compound; symmetry; system; theory; remark; result
hydroxylated α-Al2O3(0001), with 15.3 bridging OH per nm²; -; recoil ejection of OH from the surface, recoil: 8.56 eV to whole OH, direction: outward normal, O-Al bonds to surface: 2, depth of group's O below highest atom: 0.86 Å, cell: 1.37 nm², temperature: 0 K, one trajectory; r²SCAN molecular dynamics; the fragment may still share charge with the slab where its flight was stopped; "magnetization integrated over the atomic spheres of the OH at 5.57 fs 0.00 μ_B; magnetization integrated over the atomic spheres of the OH at 11.6 fs 0.00 μ_B; magnetization integrated over the atomic spheres of the OH at 17.11 fs 0.00 μ_B; magnetization integrated over the atomic spheres of the OH at 24.38 fs 0.00 μ_B; magnetization integrated over the atomic spheres of the OH at 32.21 fs 0.00 μ_B; magnetization integrated over the atomic spheres of the OH at 39.7 fs 0.00 μ_B"
gas-phase dissociation Ni(MeCp)F → Ni(MeCp) + F; -; -; PBE0-D3(BJ)//ωB97X-D3(BJ); not checked against measurements; energy required to break the bond at T = 0 K 5.23 eV
Ag; Fm-3m; Pd on Ag's site at the top of the slip by 1/6[11-2] on (111); DFT (r2SCAN); -; "Bader charge of Pd at the site nearest the fault plane -0.24 e; nearest-neighbor distance of Pd on the site nearest the fault plane 2.815 angstrom; Bader charge of Pd far from the fault -0.24 e; nearest-neighbor distance of Pd far from the fault 2.881 angstrom; relaxation volume far from the fault -3.0 Å³"
V_O in low-density a-InGaZnO₄ (4.75 g/cm³); -; averaged across samples, EF at the CBM, relative to half the O₂ energy; hybrid DFT (HSE06); "a learned potential made the glass; not checked against measurements"; "E_form (q = +2, most stable site) 2.78 eV; E_form (q = 0, most stable site) 2.39 eV"
wurtzite GaN with Sc on 50% of the cation sites; -; (0001) film at +3% biaxial strain, one quasi-random Ga24Sc24N48 cell; DFT (r2SCAN); not checked against measurements; "ε11^S (static, ⊥ c) 12.02; static k value along c at fixed strain 21.47"
clean Mo(110); -; ordered monolayer of the phosphonic acid C6H7O3P (R-PO(OH)2 → RPO3* + H2, R = phenyl), molecules packed at 3.58 per nm², 1 to a cell; optB88-vdW on rev-vdW-DF2 geometries; "not checked against measurements; noisy by about 0.05 eV"; work function of the bare surface 4.86 eV
YNiGa; Pnma; r2SCAN-optimized geometry with lattice parameters b < a < c; r²SCAN+SOC; -; "ρ₀λ product along a (constant mean free path approximation) 14.9 ×10⁻¹⁶ Ω m²; (ρ₀λ)_b, constant mean free path 12.9 ×10⁻¹⁶ Ω m²; ρλ along the c axis at constant λ 23.5 ×10⁻¹⁶ Ω m²; resistivity scaling figure of merit ρλ (constant-λ approximation, from orientation-averaged σ) 16.0 ×10⁻¹⁶ Ω m²"
monocation [VO(C₆H₇O₇)(OH)(H₂O)]⁺ in water solution; -; "distorted octahedral, singlet, ligand bound by 1 alcohol O and 2 carboxyl O, protonated at carboxyl O ×3; ligand, in any protonation state: citrate"; ωB97M-V/SMD//B3LYP-D4 with no outer waters; -; "partial charge on V from IAO population analysis 1.47 e; intrinsic atomic orbital charge on the citrate ligand -0.03 e; hydroxide ligand IAO charge -0.28 e; intrinsic atomic orbital (IAO) partial charge of the oxo ligand -0.38 e; OH2 ligand group charge from intrinsic atomic orbital analysis 0.23 e; charge of the most positive hydrogen atom in the intrinsic atomic orbital basis 0.455 e"